{"formula": "Ba3Ag8", "sg": "Immm", "case": "Pd substituting for Ag (site 1 of 4), 1 in 24", "xc": "optPBE-vdW", "DOS within ~0.4 eV of EF [states/eV per atom]": 0.394}
{"formula": "ordered Mg0.875Zn0.125", "sg": "#156", "xc": "HSE06 hybrid DFT", "DOS within ~0.4 eV of EF [states/eV per atom]": 0.300}
{"formula": "ordered Ga0.2Al0.8As0.6Sb0.4", "sg": "#119", "xc": "r2SCAN+D3(BJ)-ATM+SOC", "harmonic average of the effective mass of holes over crystal directions [m0]": 0.193}
{"formula": "intermetallic Ti3CuAl2", "sg": "#10", "case": "nickel dopant on a copper site, 1-in-4 replacement", "xc": "GGA-PBEsol", "DOS within ~0.4 eV of EF [states/eV per atom]": 0.986}
{"formula": "La5Ga2", "sg": "C2/c", "xc": "r2SCAN meta-GGA", "computed Eg [eV]": 0.00}
{"formula": "Sc4SnGeSe2", "sg": "P2/m", "xc": "r2SCAN-L", "DOS within ~0.4 eV of EF [states/eV per atom]": 0.321}
{"formula": "LiFeO3", "sg": "Pnna", "xc": "GGA-PBEsol", "remark": "not the ground state", "net spin moment [Bohr magnetons per atom]": 0.60}
{"formula": "intermetallic CoPtSn8", "sg": "#21", "xc": "GGA-PBEsol", "enthalpy of formation [eV/atom]": -0.22}